Sc3Co2Ga (P4/mmm) by HSE → mean density of states in a window of roughly ±0.2 eV centred on E_F 0.337 states/eV per atom, spin polarisation in the vicinity of the Fermi level 30.28 %, G_Hill 70.84 GPa, aggregate Young's modulus Y (VRH) 167.4 GPa, C11 170.0 GPa, C12 39.91 GPa